Calculated properties

- Ru/o-Hf0.5Zr0.5O2/Ru stack in short circuit ((111)-oriented Pca2_1 film, (0001)-oriented metal), 6 cation planes thick, ordered alloy, hcp Ru strained to fit the film, abrupt single-domain model, polarization counted from cubic fluorite, with Sc in place of all the outermost cations and 1/2 O removed for each outermost cation at its top interface, polarized away from the top interface: PBEsol on r2SCAN+rVV10 geometries (remark: the same calculation in HSE06 missed its lab check) electron injection barrier at the electrode from which the polarization points away 1.90 eV, electron barrier height for polarization directed toward the interface 1.71 eV, hole barrier height for polarization directed away from the interface 2.09 eV, φBp at the interface where P points from the film into the electrode 2.28 eV
- interstitial H near the interface of amorphous SiO2 on monolayer MoS2, 0.4 Å into the monolayer MoS2 from interface 2, bonded to 1 O at charge +1, bonded to 1 S at charge -1: HISS (remark: one site in one model; shallow levels aren't counted) stable charge state with the Fermi level at the VBM of monolayer MoS2 1 e, ground-state defect charge q with εF at the monolayer MoS2 conduction-band minimum -1 e